{"formula": "CsCu2TaSe4", "sg": "#40", "xc": "r²SCAN+rVV10", "compression modulus [GPa]": 25}